DFT results

| formula | case | functional | remark | ground-state Bader charge of O [e] | Bader charge of O with the core hole (hole charge included) [e] | increase in the adsorbate's Bader electron population with the core hole (an overestimate of the charge transfer) |
|---|---|---|---|---|---|---|
| amorphous SiO2 with 4.1 OH groups/nm² | O atom (in C7H9O2Si; bonded to H and Si; accepting an H bond from O) of the adsorbed product of the step O-SiPh(OMe)2* + H2O → O-SiPh(OH)(OMe)* + MeOH (earlier: SiPh(OMe)3 binds at O-H and loses OMe as MeOH), adsorption density 0.69 nm⁻² | r²SCAN on r²SCAN+rVV10 geometries | one small patch, and a learned potential made the glass; the surface is metastable, as it has a lower form; the product may have lower forms | -1.47 | -0.85 | 0.09 |